monoclinic LaLuNb2O8 (C2) / PBE (remark: doubtful) / electron effective mass: 1.62 m0
rhombohedral ScZnAlO4 (R3m) / PBEsol / electron effective mass: 0.31 m0
orthorhombic HfZrTi2O8 (Cmm2), -1% uniaxial strain parallel to [100] / MS2 (remark: doubtful: the result may have an error that comes from the set-up or the analysis) / electron effective mass: 1.31 m0
HgP4 (P21/c) / r2SCAN / electron effective mass: 0.34 m0